[DD-r2SCAN] β-Ga2O3 (C2/m, #12), Co_Ga center, most stable geometry for each charge state (remark: the supercell may bias an open shell's anisotropy; not checked against measurements): minimum principal component of the elastic dipole tensor, charge state +1, Fermi level at the valence band maximum (positive for expansion) = -6.5 eV, middle of the three eigenvalues of the elastic dipole P, charge state q = +1, Fermi level pinned at the VBM, P > 0 for expansion = -5.9 eV, highest principal component of the elastic dipole tensor, P_max (charge state +1, Fermi level at the valence band maximum, positive for expansion of the host) = -4.4 eV
[r2SCAN+rVV10] wurtzite AlN with Ca on 8.33% of the cation sites and Zr on 8.33% of the cation sites, (0001) film at 0% biaxial strain, one quasi-random Al40Ca4Zr4N48 cell, single domain (remark: not checked against measurements): e33 = 1.73 C m⁻², e31 = -0.65 C m⁻², e15 = -0.36 C m⁻², effective piezoelectric stress coefficient e31,f of a clamped film = -1.36 C m⁻²